Calculated properties

Crystal	Space group	System	Method	Seebeck coefficient at 300 K (doping 1e+18 per cm³) [μV/K]	Seebeck coefficient at 300 K (doping 1e+19 per cm³) [μV/K]	Seebeck coefficient at 300 K (doping 1e+20 per cm³) [μV/K]	Seebeck coefficient at 300 K (doping 1e+21 per cm³) [μV/K]
monoclinic AgPS₃	No. 12	electron transport	HSE06 + SOC	-553	-356	-169	-49